First-principles data

| crystal | symmetry | theory | result |
|---|---|---|---|
| cesium hexafluorozirconate | P$\bar{3}$m1 | DFT-PBE | centre of the filled Cs p states -4.06 eV |
| Y$_{3}$Ni$_{2}$PtAl$_{3}$ | P$\bar{6}$2m | DFT-r2SCAN | bulk modulus 103 GPa |